We ran r²SCAN on Ca₂MgNiGa₆ in P3̄m1 and found that its volume-normalized absorption cross section of a small nanosphere in water (400–700 nm) is 14 μm²/μm³ and its volume-normalized absorption cross section of a small nanosphere in water (700–1350 nm) is 5.2 μm²/μm³.

We ran r²SCAN+rVV10 on LuHCl in R3̄m and found that its volume-normalized absorption cross section of a small nanosphere in water (400–700 nm) is 14 μm²/μm³ and its volume-normalized absorption cross section of a small nanosphere in water (700–1350 nm) is 6.1 μm²/μm³.